{"formula": "LaBiAl2O6", "sg": "R3", "case": "Va_{O}^0 (site 2 of 2), relative to the pure elements, supercell of 40 atoms", "xc": "HSE06", "defect formation energy [eV]": 5.0}